DFT results

defect chalcopyrite manganese gallium selenide | WC (remark: doubtful: it includes the strain energy of another functional's geometry) | enthalpy of formation: -0.50 eV per atom
Tl$_{2}$LiAgThO$_{4}$ (space group #8) | MACE-MPA-0 (machine-learned potential) | enthalpy of formation: -1.86 eV per atom
ScGaAlN3 (space group P63mc) | PBEsol | enthalpy of formation: -1.19 eV per atom
ordered Zr$_{0.5}$Hf$_{0.5}$SeTe (space group #10) | rVV10 | enthalpy of formation: -1.04 eV per atom
Ti-Pt-Al compound TiPtAl$_{2}$ (space group #225) | PBEsol | enthalpy of formation: -0.62 eV per atom
NbTiGeSi$_{3}$ (space group #5) | PBEsol | enthalpy of formation: -0.61 eV per atom
yttrium nickel silicide (YNi$_{3}$Si$_{2}$) (space group #65) | PET-OMat-S (machine-learned potential) | enthalpy of formation: -0.71 eV per atom
Zr-Ru compound Zr$_{2}$Ru (space group #139) | HSE06 (remark: doubtful: it includes the strain energy of another functional's geometry) | enthalpy of formation: -0.53 eV per atom
Zr-Co compound Zr$_{5}$Co (space group #123) | PET-OMat-S (machine-learned potential) | enthalpy of formation: -0.08 eV per atom
RbCaSbI$_{6}$ (space group #149) | PET-OMAD-S (machine-learned potential) | enthalpy of formation: -1.17 eV per atom
In$_{2}$Al$_{5}$As$_{6}$P (space group #160) | r2SCAN | enthalpy of formation: -0.55 eV per atom
In4Ga2NPSb4 (space group Pmm2) | PBEsol | enthalpy of formation: 0.03 eV per atom
Na2CdSiSe4 (space group I-4) | PBEsol | enthalpy of formation: -0.75 eV per atom
ordered CdS$_{0.25}$Se$_{0.5}$Te$_{0.25}$ (space group #123) | r2SCAN | enthalpy of formation: -0.58 eV per atom
La2In2TeSe3 (space group Pm) | PET-OMAD-S (machine-learned potential) | enthalpy of formation: -1.27 eV per atom
Zn3HgS4 (space group Amm2) | PET-OMAD-S (machine-learned potential) | enthalpy of formation: -0.60 eV per atom
K2TiNbO6 (space group Fm-3m) | MACE-MPA-0 (machine-learned potential) | enthalpy of formation: -2.49 eV per atom
SrN$_{3}$I (space group #11) | PBEsol+D3(BJ) | enthalpy of formation: -0.86 eV per atom
tin lead sulfide (SnPbS$_{2}$) (space group #166) | r2SCAN | enthalpy of formation: -0.55 eV per atom
Ga$_{2}$AlN$_{2}$P (space group #44) | r2SCAN | enthalpy of formation: -0.65 eV per atom
ordered Hg$_{0.75}$Zn$_{0.25}$Te (space group #121) | r2SCAN | enthalpy of formation: -0.29 eV per atom
zirconium nickel arsenide (ZrNi$_{5}$As) (space group #123) | HSE06 (remark: doubtful: it includes the strain energy of another functional's geometry) | enthalpy of formation: -0.36 eV per atom
zirconium niobium gallium nitride (Zr$_{3}$NbGa$_{2}$N$_{2}$) (space group #156) | HSE06 | enthalpy of formation: -1.13 eV per atom
MgSnGe$_{2}$O$_{6}$ (space group #146) | RPA@r²SCAN | enthalpy of formation: -1.91 eV per atom
fluorite-type CoSi2 (space group Fm-3m) | optB88-vdW | enthalpy of formation: -0.37 eV per atom [experiment: formation enthalpy = -102.9 kJ/mol]
MgRuCoSi (space group F-43m) | AM05 | enthalpy of formation: -0.34 eV per atom
CuInSnTe$_{3}$Se (space group #1) | PBEsol | enthalpy of formation: -0.21 eV per atom
Ta2GaC (space group R-3m) | PET-MAD-S 1.6 (machine-learned potential) | enthalpy of formation: -0.55 eV per atom
yttrium magnesium silicide (YMg$_{2}$Si$_{2}$) (space group #12) | PBEsol | enthalpy of formation: -0.40 eV per atom
Nb-Pt-Pd compound Nb$_{2}$PtPd (space group #123) | r²SCAN-L | enthalpy of formation: -0.45 eV per atom
copper nickel antimonide (CuNiSb) (space group #216) | MS1 | enthalpy of formation: -0.14 eV per atom
InBNP (space group #26) | RPA@r²SCAN | enthalpy of formation: -0.12 eV per atom